DFT results

* Cu in Fm-3m, cleavage through a sheet of Mn on Cu sites in the (111) plane, 6.03 Mn per nm² or 1 per 3 primitive cells of the plane, neutral cell, cut between atomic planes 2.06 Å apart: PBEsol on rescaled r2SCAN geometries (remark: not checked against measurements) change in the rigid work of separation per Mn atom (from the pure crystal's) 0.11 eV, peak traction (in rigid separation, estimated at r2SCAN's peak opening) 24.3 GPa, relative change in the peak traction (from the pure crystal's, estimated at r2SCAN's peak opening) 2.6 %
* AlN in P63mc, cleavage through a sheet of Mn on Al sites in the (10-10) plane, wurtzite structure, 1.62 Mn per nm² or 1 per 4 primitive cells of the plane, neutral cell, cut between atomic planes 1.79 Å apart, with Al and N outermost on both sides: DFT-r2SCAN (remark: not checked against measurements) change in the rigid work of separation per Mn atom (from the pure crystal's) -1.58 eV, peak traction (in rigid separation) 41.7 GPa, relative change in the peak traction (from the pure crystal's) -6.4 %